Simulation summary

formula	method	shortest C-Rh distance (adsorbate C, surface Rh) [Å]	r_max(C–C), adsorbate-internal bonds [Å]
CCHCHCHCCHC* on Rh(111)	rev-vdW-DF2	1.94	1.45